Q: What does r2SCAN give for LuTi2B4C in R-3m?
A: The ρ_ph(300 K) along the best-conducting direction (r2SCAN) is 9.21 μΩ-cm, the ρ_max/ρ_min over crystal directions in r2SCAN is 1.24, the phonon contribution to the resistivity at 77 K (Ziman formula, r2SCAN meta-GGA) is 0.50 μΩ-cm, the r2SCAN relative temperature coefficient of the electron-phonon resistivity, d(ln ρ)/dT, at room temperature is 0.529 % per K, the Drude scattering time τ at room temperature is 24.7 fs and the r2SCAN plasma frequency is 4.48 eV.

Q: What does r2SCAN give for ScO in P6_3/mmc?
A: The ρ_ph(300 K) along the best-conducting direction (r2SCAN) is 26.74 μΩ-cm, the ρ_max/ρ_min over crystal directions in r2SCAN is 3.27, the phonon contribution to the resistivity at 77 K (Ziman formula, r2SCAN meta-GGA) is 3.99 μΩ-cm, the r2SCAN relative temperature coefficient of the electron-phonon resistivity, d(ln ρ)/dT, at room temperature is 0.423 % per K, the Drude momentum relaxation time at room temperature calculated with r²SCAN is 12.2 fs and the r2SCAN plasma frequency is 2.84 eV.

Task: estimate the r2SCAN result for Cu3In in I4/mmm.
Answer: ρ_ph(300 K) along the best-conducting direction (r2SCAN) 4.10 μΩ-cm, ρ_max/ρ_min over crystal directions in r2SCAN 1.16, phonon contribution to the resistivity at 77 K (Ziman formula, r2SCAN meta-GGA) 0.84 μΩ-cm, r2SCAN relative temperature coefficient of the electron-phonon resistivity, d(ln ρ)/dT, at room temperature 0.348 % per K, Drude momentum relaxation time at room temperature calculated with r²SCAN 13.4 fs and r2SCAN plasma frequency 9.21 eV

Task: estimate the r2SCAN result for Tc3MoTa3 in Cmmm.
Answer: ρ_ph(300 K) along the best-conducting direction (r2SCAN) 4.78 μΩ-cm, ρ_max/ρ_min over crystal directions in r2SCAN 1.43, phonon-limited electrical resistivity at 77 K from the Ziman formula 0.63 μΩ-cm, r2SCAN relative temperature coefficient of the electron-phonon resistivity, d(ln ρ)/dT, at room temperature 0.378 % per K, Drude momentum relaxation time at room temperature calculated with r²SCAN 34.7 fs and r2SCAN plasma frequency 5.14 eV

Q: What does r2SCAN give for TaHfMgN3 in P-6m2?
A: The ρ_ph(300 K) along the best-conducting direction (r2SCAN) is 53.94 μΩ-cm, the ρ_max/ρ_min over crystal directions in r2SCAN is 9.82, the phonon contribution to the resistivity at 77 K (Ziman formula, r2SCAN meta-GGA) is 9.53 μΩ-cm, the r2SCAN relative temperature coefficient of the electron-phonon resistivity, d(ln ρ)/dT, at room temperature is 0.414 % per K, the Drude scattering time τ at room temperature is 7.9 fs and the r2SCAN plasma frequency is 2.84 eV.

Task: estimate the r2SCAN result for Na2TaWO6 in R-3.
Answer: ρ_ph(300 K) along the best-conducting direction (r2SCAN) 12.67 μΩ-cm, ρ_max/ρ_min over crystal directions in r2SCAN 1.03, phonon contribution to the resistivity at 77 K (Ziman formula, r2SCAN meta-GGA) 0.83 μΩ-cm, r2SCAN relative temperature coefficient of the electron-phonon resistivity, d(ln ρ)/dT, at room temperature 0.499 % per K, Drude momentum relaxation time at room temperature calculated with r²SCAN 22.9 fs and r2SCAN plasma frequency 4.06 eV

Task: estimate the r2SCAN result for Ti6Os5Zn in P4/mmm.
Answer: ρ_ph(300 K) along the best-conducting direction (r2SCAN) 11.31 μΩ-cm, ρ_max/ρ_min over crystal directions in r2SCAN 1.60, phonon contribution to the resistivity at 77 K (Ziman formula, r2SCAN meta-GGA) 1.39 μΩ-cm, r2SCAN relative temperature coefficient of the electron-phonon resistivity, d(ln ρ)/dT, at room temperature 0.391 % per K, Drude momentum relaxation time at room temperature calculated with r²SCAN 50.8 fs and r2SCAN plasma frequency 2.73 eV

Q: What does r2SCAN give for Pt3ZnO4 in P2/m?
A: The ρ_ph(300 K) along the best-conducting direction (r2SCAN) is 5.64 μΩ-cm, the ρ_max/ρ_min over crystal directions in r2SCAN is 11.43, the phonon contribution to the resistivity at 77 K (Ziman formula, r2SCAN meta-GGA) is 1.67 μΩ-cm, the r2SCAN relative temperature coefficient of the electron-phonon resistivity, d(ln ρ)/dT, at room temperature is 0.367 % per K, the Drude momentum relaxation time at room temperature calculated with r²SCAN is 31.8 fs and the r2SCAN plasma frequency is 4.31 eV.

Task: estimate the r2SCAN result for Ga3Er in Pm-3m.
Answer: ρ_ph(300 K) along the best-conducting direction (r2SCAN) 14.51 μΩ-cm, ρ_max/ρ_min over crystal directions in r2SCAN 1.00, phonon contribution to the resistivity at 77 K (Ziman formula, r2SCAN meta-GGA) 2.76 μΩ-cm, r2SCAN relative temperature coefficient of the electron-phonon resistivity, d(ln ρ)/dT, at room temperature 0.349 % per K, Drude momentum relaxation time at room temperature calculated with r²SCAN 6.2 fs and r2SCAN plasma frequency 7.40 eV